Compound & Space group & System & Theory & Result \\
\hline
KMgPCl6 & P312 & +3.6% biaxial strain in the (10-10) plane, other dimensions held & DFT (r2SCAN) & lowest ω_opt(Γ) (< 0 if imaginary) 34.66 cm⁻¹; average high-frequency dielectric constant 2.924; directionally averaged long-wavelength refractive index 1.710 \\
monoclinic BaCu2Sn2 & C2/m & - & PET-MAD-S 1.6 (machine-learned potential) & lowest ω_opt(Γ) (< 0 if imaginary) 73.21 cm⁻¹ \\
orthorhombic Be2ZnSSe2 & Cmc21 & - & hybrid DFT (HSE06) & lowest ω_opt(Γ) (< 0 if imaginary) 84.28 cm⁻¹ \\
MgRhZn & Amm2 & +3% biaxial strain in the (100) plane, other dimensions held & DFT-PBEsol & lowest ω_opt(Γ) (< 0 if imaginary) 72.84 cm⁻¹ \\